{"formula": "YPd2", "sg": "Cmcm", "xc": "r²SCAN", "density of states at the Fermi level [per eV per atom]": 0.37}
{"formula": "ZrIrPtZn", "sg": "I4̄m2", "xc": "r²SCAN", "density of states at the Fermi level [per eV per atom]": 0.29}